Simulation summary

compound	space group	case	method	remark	result
hafnon (HfSiO₄)	-	hydrogen interstitial defect complexed with a hafnium vacancy (Hᵢ–V_Hf), in its lowest form at each charge	hybrid DFT (HSE06)	not checked against measurements	(1−/3−) charge transition level above the VBM 1.91 eV; pressure coefficient of ε(-1/-3) − EV 14 meV/GPa; pressure coefficient of the (-1/-3) transition level relative to the conduction band, as depth below the CBM 10 meV/GPa
InGaZnO₄ (amorphous, quench rate = 3 K/ps)	-	O atom (bonded to 2 In, 1 Ga and 1 Zn; 2.87 Å from the defect) (the higher in shift of 2 such) at an O vacancy holding one H (charge +1; as H on metal; the missing O was bonded to 2 In and 1 Ga; nearest metals Ga at 1.9 Å, In at 2.0 Å, In at 2.4 Å, Ga at 3.3 Å and Zn at 3.4 Å)	DFT (r2SCAN)	not checked against measurements; a learned potential made the glass; without the cell's charged background, about 0.2 eV higher per unit of positive charge; with the core hole its sign may differ	O 1s binding energy shift without final-state effects, relative to the O average in the defect-free film 0.34 eV; O 1s binding energy shift without final-state effects, relative to the same atom in the absence of the defect -0.02 eV
m-Hf₀.₅Zr₀.₅O₂ (011) slab in vacuum (P21/c, 7 cation layers)	-	Hf and Zr in alternate planes, bare	HSE06 on r2SCAN+rVV10 geometries	not checked against measurements	surface energy per unit area (mean of both faces) 1.7 J m⁻²; E_rel (reference: bulk monoclinic P21/c) 562.0 meV per cation; absolute value of the vacuum-level discontinuity across the film 0.43 eV
the reaction C2H5* → C2H4* + H* on Mo(111)	-	-	rev-vdW-DF2	this method missed its lab check	forward activation barrier from the adsorbed reactant 0.45 eV
(111) planar fault of intrinsic type in a random face-centered cubic Cu₀.₉₁₇Zn₀.₀₈₃ alloy	-	without segregation	DFT (r2SCAN)	rough	excess volume of the fault per unit area 0.00 angstrom
O_i defect in amorphous In-Ga-Zn oxide, cation ratio In:Ga:Zn = 1:3:2	-	at a site where it rests at charge 0 as a peroxide ion, with O bonded to Ga at 1.87 Å, Zn at 2.05 Å, and O bonded to Zn at 2.07 Å, In at 2.14 Å	hybrid DFT (HSE06)	a learned potential made the glass; not checked against measurements, and a related check on crystals missed; a single hole may be bound too weakly; one site in one model; a lower form of another sort isn't counted	(0/1−) charge transition level below the CBM 0.59 eV; (1−/2−) charge transition level below the CBM 1.79 eV; (0/1−) charge transition level above the VBM 2.35 eV; (1−/2−) charge transition level above the VBM 1.15 eV
reaction Ru(chd)* + O* → Ru(cyclo[CH2CHCHCHCHCH])* + OH* on Ru(10-15)	-	chd: 1,3-cyclohexadiene	non-spin-polarized r2SCAN+rVV10//rev-vdW-DF2	the same calculation in rev-vdW-DF2 missed its lab check; these minima needn't be the lowest	forward reaction barrier relative to the local minimum directly before the TS 0.648 eV; reverse activation energy relative to the adjacent product-side local minimum 0.321 eV
single Ag adatom on suspended graphene containing a triple vacancy	-	-	HSE06+rVV10 on r2SCAN+rVV10 geometries	the same calculation in r2SCAN+rVV10 missed its lab check	binding energy at the most stable site, relative to the free atom (positive = bound) 3.24 eV; saddle-point energy for permeation relative to the free atom -2.11 eV; energy at the most stable site relative to an adatom on the pristine sheet -3.07 eV; transition-state energy of through-layer migration, adatom on the pristine layer as reference -1.94 eV
H-covered GaN(0001), with one In atom in the nearest like top site that isn't bonded to the site	-	reaction H* + H* → H2(g) (recombinative desorption) at two neighbouring top atoms (Ga-H and Ga-H), H on three top atoms in four, 1.05 nm² cell	rev-vdW-DF2//r2SCAN+rVV10	not checked against measurements; a state may be no true minimum	reaction energy to the adsorbed products, before desorption 2.09 eV; energy needed to release the adsorbed product into the gas phase 0.13 eV
reaction SiF* → F* + Si* on Si-terminated Mo₃Si(110)	-	-	r2SCAN+rVV10//rev-vdW-DF2	the same calculation in rev-vdW-DF2 missed its lab check	forward activation barrier from the adsorbed reactant 0.64 eV
m-ZrO₂(1̄11) hydroxylated with 4.5 bridging OH nm⁻²	-	reaction O-H* + Mo(PhEt)2 → O-Mo(PhEt)(PhEt·H)* (Mo(PhEt)2 = bis(ethylbenzene)molybdenum), 1.33 nm² cell, gas at 10 Pa	transition-state theory on optB88-vdW//r2SCAN+rVV10	r2SCAN+rVV10 missed its lab check on sticking probabilities; a lower path may exist; the product can fall back, so it assumes a further step that takes 1 s; with estimated vibrations	base-10 logarithm of the per-site net rate in s⁻¹ at 150 °C, assuming no competing reactions -5.3; base-10 logarithm of the per-site net rate in s⁻¹ at 250 °C, assuming no competing reactions -7.0; base-10 logarithm of the per-site net rate in s⁻¹ at 350 °C, assuming no competing reactions -8.3; base-10 logarithm of the per-site net rate in s⁻¹ at 450 °C, assuming no competing reactions -9.1
interstitial O in a stack of monoclinic HfO2(001) between TaN(001) electrodes	-	1.9 Å from the electrode's outer plane at interface 1, 7.5×10¹³ per cm²	hybrid DFT (HSE06)	one site in one model; the defect moves or rebonds away from this site; not checked against measurements	formation energy at the metal gate Fermi level, chemical potential from O₂ molecules -6.12 eV
oxidative addition MoCl₄(g) + NH₃(g) → MoH(NH₂)Cl₄(g)	-	-	r2SCAN-D4//ωB97X-D3(BJ)	the same calculation in ωB97M-V missed its lab check on activation energies	enthalpy barrier at 298 K with respect to the free reactants on the singlet potential energy surface 139.0 kJ mol⁻¹
F-loss channel forming CrO₂F⁻ in DEA to gaseous CrO₂F₂	-	-	ωB97M-V//ωB97X-D3(BJ)	not checked against measurements; unsure, as CCSD(T) disagrees; the double hybrid and the other functionals disagree	thermochemical threshold Eth(0 K) 0.77 eV
amorphous Al2O3 with 7.2 OH per nm²	-	reaction O-H* + Mo(PhEt)2 → O-Mo(PhEt)(PhEt·H)* (Mo(PhEt)2 = bis(ethylbenzene)molybdenum) at a full inhibitor layer of ethanol (bound by EtOH + OH* → C2H5O* + H2O; 5.4 per nm²), less one molecule per cell,, 1.11 nm² cell	rev-vdW-DF2//r2SCAN+rVV10	not checked against measurements; a spectator ligand has slipped on or left its metal; an unconfirmed saddle; one patch of a glass that a learned potential made; the slab has a lower form	transition-state level, with the zero of energy at the separated reactants 1.83 eV; ΔETS = ETS(with inhibitor) − ETS(without inhibitor), best site on each surface 1.37 eV
aluminum substituted for hafnium at the head-to-tail 90° domain wall on the (011) plane of HfO₂ (space group Pca2_1)	-	a twin that exchanges b and c, by the operation (a,c,b), charge -1, defect at (0, 0, 0) of the non-polar parent's cell, one defect per 74 Å² of wall	LDA on r2SCAN+rVV10 geometries	not checked against measurements; the periodic cell distorts the wall's potential step; the wall slides freely from some places; uncorrected for its images' field, which can attract the wall	domain-wall binding energy of the defect (positive = bound) 0.306 eV
splitting of surface-bound AlH(N(CH₃)₃) into surface-bound AlH and N(CH₃)₃ fragments on the (111) face of rhodium	-	-	RPBE//rev-vdW-DF2	this method puts whole depositions too far uphill	reaction energy at infinite separation of the adsorbed species 0.82 eV
the gas-phase reaction SnCpCl3 → SnCpCl2 + Cl	-	-	CCSD(T)//PBE0-D3(BJ)	-	bond dissociation energy at 298 K (as an enthalpy) 351.5 kJ mol⁻¹
amorphous TiO₂ with 4.1 OH/nm²	-	reaction MoCp2H2 → MoH(C5H5)2* + H* (MoCp2H2 = bis(cyclopentadienyl)dihydridomolybdenum), 1.46 nm² cell, gas at 10 Pa	transition-state theory on HSE06-D3(BJ)//r2SCAN+rVV10	r2SCAN+rVV10 missed its lab check on sticking probabilities; one patch of a glass that a learned potential made; the product can fall back, so it assumes a further step that takes 1 s; with estimated vibrations	base-10 logarithm of the per-site net rate in s⁻¹ at 150 °C, assuming no competing reactions -16.1; base-10 logarithm of the per-site net rate in s⁻¹ at 250 °C, assuming no competing reactions -13.0; base-10 logarithm of the per-site net rate in s⁻¹ at 350 °C, assuming no competing reactions -12.0; base-10 logarithm of the per-site net rate in s⁻¹ at 450 °C, assuming no competing reactions -12.0
dissociation of an isolated ReO₂H molecule into ReO₂ and H⁻ upon capture of a free electron	-	-	PBE0-D3(BJ)//ωB97X-D3(BJ)	not checked against measurements; a ground state's spin is unsure	thermochemical threshold Eth(0 K) 2.62 eV
AlH2(iPr-amd) adsorbed on Al/Ni-terminated NiAl(110)	-	iPr-amd: N,N'-diisopropylacetamidinate	r2SCAN+rVV10//rev-vdW-DF2	the same calculation in rev-vdW-DF2 missed its lab check on binding energies	harmonic-oscillator adsorption free energy at 10 Pa, 200 °C -1.31 eV; harmonic-oscillator adsorption free energy at 10 Pa, 300 °C -1.02 eV; harmonic-oscillator adsorption free energy at 10 Pa, 400 °C -0.73 eV
4H-SiC	P6₃mc	oxygen replacing carbon complexed with oxygen replacing carbon (OC–OC), 4H polytype, charge +1, spin 1/2, on the hexagonal site of C and the hexagonal site of C, about C1 symmetry, nucleus: Si with 4 C at 1.87 to 1.88 Å, 3.01 Å from the atom with the most spin	r2SCAN on HSE06 geometries	this charge is never the stable one; the isotropic part lacks core polarization	isotropic HFCC of ²⁹Si -39.3 MHz; ²⁹Si anisotropic HFCC A_aniso (A∥ = A_iso + 2A_aniso) -3.75 MHz
clean W(110)	-	reaction [CH2O]* + HfCp2Me2 → Me* + [CH2O]Hf(C5H5)2Me* (HfCp2Me2 = bis(cyclopentadienyl)dimethylhafnium) at a full inhibitor layer of trimethoxy(propyl)silane (bound by Si(nPr)(OMe)3 → SiC5H13O2* + CH2O* + ½ H2; 2.0 per nm²), 1.48 nm² cell	r2SCAN+rVV10	not checked against measurements; an unconfirmed saddle	transition-state level, with the zero of energy at the separated reactants 0.69 eV; activation barrier relative to the adsorbed state 1.50 eV
the aqueous conversion of [VOF3(OH)(H2O)]⁻ (distorted octahedral, singlet) to [VOF3(OH)]⁻ (square pyramidal, singlet)	-	balanced by liquid water	LC-ωPBE-D3(BJ)/SMD//B3LYP-D4 with no outer waters	not checked against measurements	standard-state Gibbs free energy change (25 °C) -12.5 kJ mol⁻¹
gas-phase reaction Cu(hfac)(PEt3) → Cu(hfac) + PEt3	-	hfac: hexafluoroacetylacetonato	ωB97M-V//PBE0-D3(BJ)	this method missed its lab check	bond dissociation energy at 298 K (as an enthalpy) 196.9 kJ mol⁻¹; ΔG (298 K, 1 bar) 149 kJ mol⁻¹; ΔG (500 K, 1 bar) 112 kJ mol⁻¹; ΔG (700 K, 1 bar) 75 kJ mol⁻¹
wurtzite GaN with Mg on 25% of the cation sites and Nb on 12.5% of the cation sites	-	stress-free, one quasi-random Ga30Mg12Nb6N48 cell	DFT-PBEsol	not checked against measurements	kt² 5.2 %
gaseous Hnacnac	-	name: N,N'-dimethyl-2,4-pentanediimine (enamine)	ωB97M-V//ωB97X-D3(BJ)	-	VIE 7.03 eV; adiabatic ionization energy 6.85 eV
a-In–Ga–Zn–O with cation ratio In:Ga:Zn = 5:1:3	-	O atom (bonded to 2 In, 1 Ga and 1 Zn at 1.85 to 2.23 Å), defect-free, quenched sample 1	LAK on r2SCAN geometries	such values missed their lab check; a learned potential made the glass	electric quadrupole coupling constant C_Q of the O-17 nucleus 2.77 MHz
diamond cubic Si	Fd-3m	Ge on Si's site next to interstitial Cr, charge +1, spin 5/2, about C2v symmetry, nucleus: Si with 4 Si at 2.33 to 2.35 Å, 4.8 Å from the atom with the most spin, mean of 2 alike	DD-PBE0 on HSE06 geometries	the isotropic part lacks core polarization	isotropic HFCC of ²⁹Si -3.44 MHz; ²⁹Si anisotropic HFCC A_aniso (A∥ = A_iso + 2A_aniso) -0.30 MHz
α-cristobalite SiO₂(101) surface with 4.9 single silanol groups per nm²	-	C atom (in CH4AlO; bonded to 3 H and Al) of the adsorbed product of the step O-AlMe2* + H2O → O-AlMe(OH)* + CH4 (earlier: AlMe3 monomer binds at O-H and loses Me as CH4), coverage 0.61 per nm²	PBEsol ΔSCF on r2SCAN+rVV10 geometries	its lab check passed, but had no case like this; the product may have lower forms	C 1s BE (vs. E_vac of the adsorbate-free surface, one-point calibration to experiment) 289.21 eV
polar orthorhombic (Pca21) HfO2	-	stress-free, single domain, axis 1 the long one and 3 along the polarization as counted from fluorite	hybrid DFT (HSE06)	not checked against measurements	elastic constant C44 100 GPa; elastic constant C55 93 GPa; elastic constant C66 137 GPa
(CH3)3SiCl* on an otherwise adsorbate-free Ir(111) facet	-	coverage 0.98 per nm², reacted: split into SiC3H9 (on Ir) and Cl (on Ir), 1 Si-Cl bond opened	rev-vdW-DF2	the same calculation in r2SCAN+rVV10 missed its lab check; other products may be lower	reaction energy for chemisorption from the gas, with reaction at the surface (negative = exothermic) -1.14 eV